DFT results

compound & symmetry & case & functional & remark & result \\
\hline
CrCo4 & C2/m & neutral interstitial H (H_i), 30-atom supercell & PBEsol & doubtful: it relaxed to a cell whose proportions differ from the given one's by over 8% & density of states within about 0.4 eV of the Fermi level 1.392 states/eV per atom; spin polarisation near the Fermi level -18.20 %; net spin moment of the cell 19.85 μB; largest spin moment on one atom 1.098 μB \\
Ca3Zn2Si4 & C2/m & (010) face, 4.1 Å thick layer & SOGGA & - & density of states within about 0.2 eV of the Fermi level 0.651 states/eV per atom \\
PtNi2CuAl4 & Pmmm & neutral Al-on-Cu antisite defect (Al_Cu), vs. pure elements, 32 atoms/cell & AM05 & doubtful: it includes the strain energy of another functional's geometry & defect formation energy 0.81 eV \\
MgLaPtGe2 & I-4m2 & Au substituting for Pt, 1 in 5 & r²SCAN & - & lattice constant a 4.273 Å; lattice constant c 11.08 Å; mean distance from the doped site to its 4 nearest neighbours 2.687 Å; change in volume per atom 0.906 % \\
IrCo4Pt & P-3m1 & (10-10) face, 6.8 Å thick layer & PBEsol & - & surface energy 2.63 J/m² \\
ε-InSe & - & Fe-for-Se substitution (Fe_Se) (site 1 of 2), on 1 of 16 sublattice sites & r2SCAN+rVV10 & - & net spin moment of the cell 4 μB; largest spin moment on one atom 3.403 μB \\
ScNiAl2 & Cmcm & (001) face, 16.6 Å thick layer & HSE06 & - & calculated band gap 0.00 eV \\
Hf5In2 & C2/m & - & PBEsol & - & lowest optical phonon at the zone centre (negative if imaginary) 57.37 cm⁻¹ \\
MnGa2S2Se2 & P1 & - & PBEsol+DMFT & - & largest lasting moment of a d shell in the paramagnet 4.798 μB; largest instantaneous moment of a d shell 4.819 μB \\
InAlS2 & Ima2 & (010) surface, 18.0 Å film & r²SCAN & - & ionization potential 5.19 eV \\
Hf3CoPt2Ge3 & Amm2 & - & PBEsol & - & energy of formation -0.85 eV per atom \\
Ni5Al & P-62m & (10-10) surface, 14.9 Å film & LDA & - & density of states within about 0.2 eV of the Fermi level 1.542 states/eV per atom; spin polarisation near the Fermi level -44.54 %; largest spin moment on one atom 0.345 μB \\